DFT results

Calculations on P_Si at the C-core Lomer edge dislocation in silicon carbide (space group F-43m) (Burgers vector 1/2⟨110⟩, line along ⟨110⟩, glide plane (001), core structure: 5/7 ring, one defect per 12.3 Å of line) with r2SCAN (remark: the crystal between the cell's cores is strongly sheared) yield a nearest-neighbour distance of P in the bulk, charge state +1 of 1.82 angstrom and a net charge on the phosphorus atom from Löwdin population analysis, for the bulk defect with total charge +1 of 1.29 e.